| crystal | space group | case | method | remark | result |
|---|---|---|---|---|---|
| CaCu2O4 | I41/a | Fe on Cu's site | r2SCAN with HSE06 band edges | - | unpaired electron number in the q = +1 state 4; unpaired electron number in the q = 0 state 3 |
| Sr3Fe2O7 | I4/mmm | - | r2SCAN+U | - | net magnetic moment μ 0.67 μB per atom |
| ordered GaAs0.25P0.75 | P-43m | point defect O_{As} | DD-RSH-CAM | further charges may be stable | (-1/+1) defect level above the top of the valence band 1.39 eV; (-1/+1) defect level below the bottom of the conduction band 0.57 eV |
| WYN3(100) surface | Ama2 | WYN3 termination above WYN3, from the bulk band edges | r2SCAN meta-GGA | - | electron affinity (EA) 3.00 eV |
| magnesium selenide(11-20) surface | R3m | MgSe termination above MgSe, from the bulk band edges | HSE06 hybrid DFT | - | VBM depth below vacuum 6.90 eV |
| monoclinic TaBiBa2O6(111) surface | - | O termination above O and O | r2SCAN meta-GGA | - | computed energy gap at the surface 2.67 eV |
| NaPr(SeO4)2 | P-1 | Ho on Pr's site, in equilibrium with the phases into which the crystal would decompose | r2SCAN with HSE06 band edges | - | formation energy (charge 0, Fermi level at VBM) 0.48 eV; formation energy (charge -2, Fermi level at VBM) 8.74 eV |
| K2GeF6 | P-3m1 | Ba on K's site | r2SCAN with HSE06 band edges | - | unpaired electron number in the q = +1 state 0.00; unpaired electron number in the q = 0 state 1; unpaired electron number in the q = -1 state 0.00 |
| Pt2LaBa3O9(100) surface | C2/c | 2 O termination above O | r2SCAN meta-GGA | - | displacement of surface oxygen atoms away from the middle of the slab -0.38 Å |
| calcium chromate | I4_1/amd | point defect Dy_{Ca} | r2SCAN with HSE06 band edges | further charges may be stable; Its formation energy is below zero at every Fermi level, so either the crystal takes up this defect in bulk, or a competing phase that would limit it isn't listed | emission FWHM at 300 K for hole capture in charge state 0 0.65 eV |
| monoclinic hafnia | - | Si_{Hf}–Ta_{Hf} pair | PBE0 | - | (+1/+2) defect level above the top of the valence band 0.80 eV; (0/+1) defect level above the top of the valence band 5.06 eV; (-1/0) defect level above the top of the valence band 5.17 eV |
| Cd2TeSe | P-4m2 | Se vacancy | HSE06 hybrid DFT | further charges may be stable | (0/+2) defect level above the top of the valence band 1.06 eV; (0/+2) defect level below the bottom of the conduction band 0.29 eV |